Simulation summary

crystal & space group & case & theory & remark & result \\
\hline
monoclinic MnRh3Pt(0 1 0) slab & P21/m & film thickness 5.7 Å & DFT-r2SCAN & not the ground state; doubtful & net magnetic moment 0.43 μB/atom \\
orthorhombic Mn5FeCo6 & Cmmm & - & DFT-r2SCAN & - & density of states within about 0.4 eV of the Fermi level 0.731 states/eV per atom; spin polarisation near the Fermi level 58.99 %; largest spin moment on one atom 3.118 μB \\